Simulation summary

- reaction Ru(cymene)(chd)* → Ru(cyclo[CH2CHCHCHCHCH])(cymene)* + H* on Ru(10-11), chd: 1,3-cyclohexadiene, cymene: p-cymene: rev-vdW-DF2 (remark: this method missed its lab check; a lower path, on which other bonds change too, may exist) Ea from the adsorbed reactant 0.72 eV, Ea,app (from the gas-phase reactant) -1.27 eV
- Mo(NH₃)(CO)₅_ads → Mo(NH₃)(CO)₄_ads + CO_ads on Mo₂N(001) (β phase, Mo/N surface termination): RPBE//rev-vdW-DF2 (remark: an earlier saddle may be higher; the saddle is mainly another motion than the bond's breaking) Ea from the adsorbed reactant 0.36 eV
- the reaction MoO2Br2* → MoO2Br* + Br* on Mo(321): r²SCAN+rVV10//rev-vdW-DF2 (remark: the same calculation in rev-vdW-DF2 missed its lab check; it probably has a faster way to split; only an estimate, as no saddle converged) Ea from the adsorbed reactant 0.14 eV, Ea,app (from the gas-phase reactant) -7.02 eV
- cleavage of adsorbed cyclo[CH(SiI₂)CHCHCHCH] into adsorbed cyclopentadienyl and adsorbed SiI₂ on the Si-terminated CoSi₂(111) surface: rev-vdW-DF2 (remark: this method missed its lab check) Ea from the adsorbed reactant 0.42 eV
- the reaction Al(CH3)3* → Al(CH3)2* + CH3* on Rh(111): optB88-vdW//rev-vdW-DF2 (remark: the same calculation in rev-vdW-DF2 missed its lab check) Ea from the adsorbed reactant 0.01 eV, Ea,app (from the gas-phase reactant) -2.15 eV
- bond scission of adsorbed SiH₂Cl that gives SiH₂* and Cl* on iridium (111): optB88-vdW//rev-vdW-DF2 (remark: the same calculation in rev-vdW-DF2 missed its lab check; further bonds break past the saddle) Ea from the adsorbed reactant 0.40 eV
- elementary step cyclo[C(CHCH)CHCHCHCH]_ads → cyclo[C(CHC)CHCHCHCH]_ads + H_ads at the Al-terminated RuAl(100) surface: rev-vdW-DF2 (remark: this method missed its lab check) Ea from the adsorbed reactant 1.01 eV
- the reaction cyclo[C(O)CCHCHCHCHCHCH]* → cyclo[C(O)CCCHCHCHCHCH]* + H* on Cu(111): RPBE//rev-vdW-DF2 Ea from the adsorbed reactant 1.30 eV
- Br₂* → 2 Br* on Si-terminated tetragonal MoSi₂(112): r²SCAN+rVV10//rev-vdW-DF2 (remark: the same calculation in rev-vdW-DF2 missed its lab check; the path may rise further; only an estimate, as no saddle converged) Ea from the adsorbed reactant 0.03 eV, Ea,app (from the gas-phase reactant) -1.54 eV
- the reaction cyclo[C(CH3)(SiCl)CHCHCHCH]* → cyclo[C(CH3)(Si)CHCHCHCH]* + Cl* on Si-terminated PtSi(011) (axes b < a < c): optB88-vdW//rev-vdW-DF2 (remark: the same calculation in rev-vdW-DF2 missed its lab check; the surface itself rearranges) Ea from the adsorbed reactant 0.36 eV
- *H₂O → *OH + *H on the Ni/Si-terminated NiSi(111) facet: optB88-vdW//rev-vdW-DF2 (remark: the same calculation in rev-vdW-DF2 missed its lab check) Ea from the adsorbed reactant 0.28 eV, Ea,app (from the gas-phase reactant) -0.28 eV